Computed values

amorphous HfO2 with 6.7 F per nm², Cl atom (in Cl5Si2; bonded to Si, and to Hf of the surface) of reacted Si2Cl6 (split into Cl5FSi2 (with F from the slab, on Hf) and Cl (on Hf)), coverage 0.84 per nm² by r²SCAN ΔSCF on r²SCAN+rVV10 geometries (remark: its lab check passed, but had no case like this; one small patch, and a learned potential made the glass; the surface is metastable, as it has a lower form; other products may be lower) => Cl 2p3/2 binding energy (referenced to the vacuum level of the adsorbate-free surface, calibrated to one measured line) 206.51 eV